At the DD-r2SCAN level, substitutional silver on the hafnium site in baddeleyite-type hafnium oxide (net spin 1 μB at charge -2 and 0 μB at charge -3) (remark: such values missed their lab check) shows a vertical emission energy for radiative electron capture at charge state -2 of 1.86 eV and an E_opt (vertical), electron photoionization to the conduction band from charge -3 of 4.31 eV.